r2SCAN+rVV10 run on bare W(110), reaction Mo(NMe2)4 → C8H23MoN4* + H* (by C-H scission; Mo(NMe2)4 = tetrakis(dimethylamido)molybdenum) at a full inhibitor layer of (dimethylamino)trimethylsilane (bound by SiMe3(NMe2) → SiC5H14N* + ½ H2; 2.0 per nm²), 1.48 nm² cell (remark: an unconfirmed saddle) finished: Bader atomic charge of the W atom taking part in the reaction, at the transition state = 0.15 e, Bader atomic charge of the C atom taking part in the reaction, at the transition state = 0.17 e, Bader atomic charge of the H atom taking part in the reaction, at the transition state = -0.23 e